Q: What does derived from Berry phases for the Born charges (r²SCAN+U) give for TiTa2O6 [P4_2/mnm, no. 136]?
A: The largest principal Born effective charge of Ta is 9.71 e.